DFT results

Task: estimate the r²SCAN result for interstitial H in amorphous In-Zn-O with an In/Zn atomic ratio of 1/2 (156-atom sample no. 5, Fermi level at the conduction band minimum, against ½H2) (remark: a learned potential made the glass; not checked against measurements).
Answer: defect formation energy at the lowest-energy site, q = +1 -1.45 eV and formation energy at the most stable site in charge state -1 (hydride only at charge -1) 1.21 eV

Task: estimate the HISS result for vacant O site in amorphous InGaZnO4 (168-atom sample no. 5, Fermi level at the conduction band minimum, against ½O2) (remark: a learned potential made the glass; not checked against measurements).
Answer: defect formation energy at the lowest-energy site, q = 0 3.32 eV

Q: What does r²SCAN give for a-In-Ga-Zn-O (In:Ga:Zn = 4:1:1) containing an H_i defect (174-atom sample no. 1, Fermi level at the conduction band minimum, against ½H2) (remark: a learned potential made the glass; not checked against measurements)?
A: The defect formation energy at the lowest-energy site, q = +1 is -1.76 eV and the formation energy at the most stable site in charge state -1 (hydride only at charge -1) is 1.21 eV.

Task: estimate the r²SCAN result for an O vacancy in amorphous In-Ga-Zn oxide (In:Ga:Zn = 10:1:1) (177-atom sample no. 5, Fermi level at the conduction band minimum, against ½O2) (remark: a learned potential made the glass; not checked against measurements; the neutral vacancy may ionise in a larger cell).
Answer: defect formation energy at the lowest-energy site, q = 0 2.13 eV

Q: What does HISS give for interstitial H in amorphous In-Ga-O with an In/Ga atomic ratio of 1/1 (180-atom sample no. 4, Fermi level at the conduction band minimum, against ½H2) (remark: a learned potential made the glass; not checked against measurements; includes a lasting rearrangement of the glass)?
A: The formation energy at the energetically preferred site for a hydroxyl beside a pair of trapped electrons, net charge -1 is -0.82 eV.

Q: What does HSE06 (relaxed in HSE06) give for amorphous Ga2O3 containing an H_i defect (180-atom sample no. 2, Fermi level at the conduction band minimum, against ½H2) (remark: a learned potential made the glass; not checked against measurements; includes a lasting rearrangement of the glass)?
A: The formation energy at the energetically preferred site for a hydroxyl beside a pair of trapped electrons, net charge -1 is 0.02 eV.

Task: estimate the HISS result for amorphous In2O3 containing an H_i defect (180-atom sample no. 7, Fermi level at the conduction band minimum, against ½H2) (remark: a learned potential made the glass; not checked against measurements; corrected for the glass's own relaxation).
Answer: defect formation energy at the lowest-energy site, q = +1 -0.55 eV

Task: estimate the HISS result for interstitial H in amorphous In-Ga-Zn oxide (In:Ga:Zn = 1:2:1) (171-atom sample no. 8, Fermi level at the conduction band minimum, against ½H2) (remark: a learned potential made the glass; not checked against measurements).
Answer: defect formation energy at the lowest-energy site, q = +1 -0.78 eV and formation energy at the most stable site in charge state -1 (hydride only at charge -1) -0.59 eV

Task: estimate the HSE06 (relaxed in HSE06) result for oxygen vacancy (V_O) in amorphous indium gallium zinc oxide with In:Ga:Zn = 3:2:1 (174-atom sample no. 1, Fermi level at the conduction band minimum, against ½O2) (remark: a learned potential made the glass; not checked against measurements).
Answer: defect formation energy at the lowest-energy site, q = +2 2.14 eV and defect formation energy at the lowest-energy site, q = 0 2.34 eV

Q: What does HSE give for a-In-Ga-Zn-O (In:Ga:Zn = 2:1:3) containing an H_i defect (162-atom sample no. 1, Fermi level at the conduction band minimum, against ½H2) (remark: a learned potential made the glass; not checked against measurements)?
A: The defect formation energy at the lowest-energy site, q = +1 is -1.39 eV and the formation energy at the most stable site in charge state -1 (hydride only at charge -1) is 0.74 eV.

Task: estimate the DD-PBE0 result for oxygen vacancy (V_O) in amorphous indium gallium zinc oxide with In:Ga:Zn = 4:2:3 (168-atom sample no. 6, Fermi level at the conduction band minimum, against ½O2) (remark: a learned potential made the glass; not checked against measurements).
Answer: defect formation energy at the lowest-energy site, q = 0 2.43 eV

Q: What does DD-PBE0 give for interstitial H in amorphous Ga-Zn-O with an Ga/Zn atomic ratio of 1/2 (156-atom sample no. 3, Fermi level at the conduction band minimum, against ½H2) (remark: a learned potential made the glass; not checked against measurements)?
A: The defect formation energy at the lowest-energy site, q = +1 is -0.43 eV and the formation energy at the most stable site in charge state -1 (hydride only at charge -1) is -0.33 eV.

Task: estimate the DD-PBE0 result for O vacancy in amorphous In–Zn–O with a cation ratio In:Zn of 2:1 (168-atom sample no. 3, Fermi level at the conduction band minimum, against ½O2) (remark: a learned potential made the glass; not checked against measurements).
Answer: defect formation energy at the lowest-energy site, q = 0 2.06 eV

Task: estimate the r²SCAN result for a-In-Ga-Zn-O (In:Ga:Zn = 5:1:6) containing an H_i defect (162-atom sample no. 2, Fermi level at the conduction band minimum, against ½H2) (remark: a learned potential made the glass; not checked against measurements).
Answer: defect formation energy at the lowest-energy site, q = +1 -1.37 eV and formation energy at the most stable site in charge state -1 (hydride only at charge -1) 0.62 eV

Q: What does HISS give for O vacancy in amorphous In–Zn–O with a cation ratio In:Zn of 1:3 (153-atom sample no. 3, Fermi level at the conduction band minimum, against ½O2) (remark: a learned potential made the glass; not checked against measurements)?
A: The defect formation energy at the lowest-energy site, q = +2 is 2.45 eV and the defect formation energy at the lowest-energy site, q = 0 is 2.71 eV.

Q: What does HSE give for interstitial H in amorphous In-Ga-Zn oxide (In:Ga:Zn = 1:1:2) (162-atom sample no. 6, Fermi level at the conduction band minimum, against ½H2) (remark: a learned potential made the glass; not checked against measurements)?
A: The defect formation energy at the lowest-energy site, q = +1 is -1.05 eV and the formation energy at the most stable site in charge state -1 (hydride only at charge -1) is 0.51 eV.

Task: estimate the HSE06 (relaxed in HSE06) result for interstitial H in amorphous In-Ga-O with an In/Ga atomic ratio of 3/1 (180-atom sample no. 8, Fermi level at the conduction band minimum, against ½H2) (remark: a learned potential made the glass; not checked against measurements).
Answer: defect formation energy at the lowest-energy site, q = +1 -1.54 eV and formation energy at the most stable site in charge state -1 (hydride only at charge -1) 1.26 eV

Task: estimate the HSE06 (relaxed in HSE06) result for a-In-Ga-Zn-O (In:Ga:Zn = 1:3:6) containing an H_i defect (154-atom sample no. 8, Fermi level at the conduction band minimum, against ½H2) (remark: a learned potential made the glass; not checked against measurements).
Answer: defect formation energy at the lowest-energy site, q = +1 -0.83 eV and formation energy at the most stable site in charge state -1 (hydride only at charge -1) 0.43 eV

Q: What does r²SCAN give for interstitial H in amorphous Ga-Zn-O with an Ga/Zn atomic ratio of 1/5 (150-atom sample no. 5, Fermi level at the conduction band minimum, against ½H2) (remark: a learned potential made the glass; not checked against measurements)?
A: The defect formation energy at the lowest-energy site, q = +1 is -1.03 eV and the formation energy at the most stable site in charge state -1 (hydride only at charge -1) is 0.70 eV.

Task: estimate the HISS result for interstitial H in amorphous Ga-Zn oxide (Ga:Zn = 2:1) (168-atom sample no. 3, Fermi level at the conduction band minimum, against ½H2) (remark: a learned potential made the glass; not checked against measurements).
Answer: defect formation energy at the lowest-energy site, q = +1 -0.13 eV and formation energy at the most stable site in charge state -1 (hydride only at charge -1) 0.15 eV

Task: estimate the HISS result for an O vacancy in amorphous In-Ga-Zn oxide (In:Ga:Zn = 2:1:1) (171-atom sample no. 3, Fermi level at the conduction band minimum, against ½O2) (remark: a learned potential made the glass; not checked against measurements).
Answer: defect formation energy at the lowest-energy site, q = +2 2.66 eV and defect formation energy at the lowest-energy site, q = 0 2.65 eV

Task: estimate the HSE06 (relaxed in HSE06) result for a-In-Ga-Zn-O (In:Ga:Zn = 2:3:1) containing an H_i defect (174-atom sample no. 1, Fermi level at the conduction band minimum, against ½H2) (remark: a learned potential made the glass; not checked against measurements).
Answer: defect formation energy at the lowest-energy site, q = +1 -0.81 eV and formation energy at the most stable site in charge state -1 (hydride only at charge -1) 0.87 eV

Q: What does HSE06 (relaxed in HSE06) give for O vacancy in amorphous Ga–Zn–O with a cation ratio Ga:Zn of 1:1 (162-atom sample no. 2, Fermi level at the conduction band minimum, against ½O2) (remark: a learned potential made the glass; not checked against measurements)?
A: The defect formation energy at the lowest-energy site, q = +2 is 2.71 eV and the defect formation energy at the lowest-energy site, q = 0 is 3.00 eV.